Q: What does DFT-r2SCAN give for tetragonal Ca<sub>2</sub>Sc<sub>4</sub>As<sub>3</sub>O<sub>2</sub> in No. 139?
A: The Sc quadrupolar coupling constant C<sub>Q</sub> (absolute value) is 25.4 MHz, the highest pure quadrupole resonance frequency of scandium is 5.18 MHz, the EFG tensor eigenvalue V<sub>zz</sub> for O is -0.08 ×10²¹ V/m², the O-site field-gradient asymmetry parameter is 0.00, the O quadrupolar coupling constant C<sub>Q</sub> (absolute value) is 0.052 MHz and the highest pure quadrupole resonance frequency of oxygen is 0.015 MHz.

Task: estimate the r2SCAN+U result for cubic CrV<sub>2</sub>O<sub>7</sub> in No. 205.
Answer: V quadrupolar coupling constant C<sub>Q</sub> (absolute value) 2.76 MHz and highest pure quadrupole resonance frequency of vanadium 0.592 MHz

Task: estimate the DFT-r2SCAN result for hexagonal Ca<sub>2</sub>Pd<sub>6</sub>Sb<sub>3</sub> in No. 189.
Answer: Sb quadrupolar coupling constant C<sub>Q</sub> (absolute value) 34.5 MHz and highest pure quadrupole resonance frequency of antimony 10.1 MHz

Q: What does DFT-r2SCAN give for trigonal LiVTeO<sub>6</sub> in No. 163?
A: The O quadrupolar coupling constant C<sub>Q</sub> (absolute value) is 4.91 MHz and the highest pure quadrupole resonance frequency of oxygen is 1.42 MHz.

Q: What does DFT-r2SCAN give for La2TiIr3P4 in P-4m2?
A: The Ti quadrupolar coupling constant C<sub>Q</sub> (absolute value) is 10.9 MHz and the highest pure quadrupole resonance frequency of titanium is 2.33 MHz.

Q: What does DFT-r2SCAN give for SrCa2Zn2Ga2 in R-3m?
A: The Ca quadrupolar coupling constant C<sub>Q</sub> (absolute value) is 2.07 MHz, the highest pure quadrupole resonance frequency of calcium is 0.444 MHz, the EFG tensor eigenvalue V<sub>zz</sub> for Zn is 9.08 ×10²¹ V/m², the Zn-site field-gradient asymmetry parameter is 0.00, the Zn quadrupolar coupling constant C<sub>Q</sub> (absolute value) is 26.8 MHz and the highest pure quadrupole resonance frequency of zinc is 8.04 MHz.

Task: estimate the DFT-r2SCAN result for orthorhombic SrTaO<sub>3</sub> in No. 74.
Answer: Ta quadrupolar coupling constant C<sub>Q</sub> (absolute value) 30.8 MHz and highest pure quadrupole resonance frequency of tantalum 6.34 MHz

Q: What does r2SCAN+rVV10 give for rhombohedral BaSrBiAt in No. 160?
A: The Sr quadrupolar coupling constant C<sub>Q</sub> (absolute value) is 24.8 MHz, the highest pure quadrupole resonance frequency of strontium is 4.14 MHz, the EFG tensor eigenvalue V<sub>zz</sub> for Bi is 11.4 ×10²¹ V/m², the Bi-site field-gradient asymmetry parameter is 0.00, the Bi quadrupolar coupling constant C<sub>Q</sub> (absolute value) is 116 MHz and the highest pure quadrupole resonance frequency of bismuth is 19.3 MHz.